DFT results

| crystal | symmetry | case | theory | result |
|---|---|---|---|---|
| chalcopyrite ZnSiN2 | - | +2% biaxial strain in the (110) plane, other dimensions held | DFT-PBEsol | E_strained − E_unstrained 12.54 meV per atom; mean in-plane stress σ_∥ (positive = tensile) 9.430 GPa |
| Ag2ZnSiS4 | Pc | +3% biaxial strain in the (010) plane | MACE-MPA-0 (machine-learned potential) | E_strained − E_unstrained 10.03 meV per atom; mean in-plane stress σ_∥ (positive = tensile) 2.437 GPa |
| CsCdTlCl6 | P312 | -0.75% biaxial strain in the (0001) plane | rev-vdW-DF2 | E_strained − E_unstrained 0.327 meV per atom; mean in-plane stress σ_∥ (positive = tensile) -0.183 GPa |
| Ga2AlN2P | Imm2 | +2.4% biaxial strain in the (001) plane | DFT-PBEsol | E_strained − E_unstrained 8.639 meV per atom; mean in-plane stress σ_∥ (positive = tensile) 4.296 GPa |
| 1T-HfS2 | - | +1.5% uniaxial strain along [11-20] | r2SCAN+rVV10 | E_strained − E_unstrained 2.131 meV per atom; uniaxial stress (tension positive) 2.124 GPa |
| Ga2AlBP4 | R3m | -1.5% biaxial strain in the (11-20) plane | GFN1-xTB (tight binding) | E_strained − E_unstrained 4.431 meV per atom; mean in-plane stress σ_∥ (positive = tensile) -2.445 GPa |
| AlSiCN | P3m1 | -1.2% biaxial strain in the (0001) plane | DFT-PBEsol | E_strained − E_unstrained 5.170 meV per atom; mean in-plane stress σ_∥ (positive = tensile) -6.652 GPa |
| stannite Cu2CdSnTe4 | - | +2.25% uniaxial strain along [100] | GAM | E_strained − E_unstrained 1.384 meV per atom; uniaxial stress (tension positive) 0.656 GPa |
| ceria (CeO2) | - | -1.5% biaxial strain in the (110) plane | SevenNet-l3i5 (machine-learned potential) | E_strained − E_unstrained 4.990 meV per atom; mean in-plane stress σ_∥ (positive = tensile) -3.978 GPa |
| ordered In0.5Al0.5Sb | R3m | -0.75% biaxial strain in the (0001) plane | DFT (LDA) | E_strained − E_unstrained 1.177 meV per atom; mean in-plane stress σ_∥ (positive = tensile) -0.826 GPa |
| Mg4TaNbN6 | Cm | +1.6% biaxial strain in the (100) plane | PET-OMAD-S (machine-learned potential) | E_strained − E_unstrained 3.659 meV per atom; mean in-plane stress σ_∥ (positive = tensile) 2.782 GPa |
| open-framework Si (Si24) | - | +3.38% shear strain between [010] and [001] | r2SCAN+rVV10 | E_strained − E_unstrained 2.734 meV per atom; stress in shear 1.201 GPa |
| ordered Ga0.25Al0.75P0.75Sb0.25 | Cm | -3% uniaxial strain along [010], other dimensions held | PET-OMat-S (machine-learned potential) | E_strained − E_unstrained 8.097 meV per atom; uniaxial stress (tension positive) -3.713 GPa |
| PtAu3 | C2/m | -2.4% biaxial strain in the (001) plane | EAM (force field) | E_strained − E_unstrained 8.738 meV per atom; mean in-plane stress σ_∥ (positive = tensile) -3.662 GPa |
| zinc-blende CdTe | F-43m | +1.5% uniaxial strain along [110] | DFT (LDA) | E_strained − E_unstrained 0.993 meV per atom; uniaxial stress (tension positive) 0.630 GPa |
| LiMgH3 | R3c | +1.5% shear strain between [11-20] and [1-100] | DFT-r2SCAN | E_strained − E_unstrained 0.230 meV per atom; stress in shear 0.525 GPa |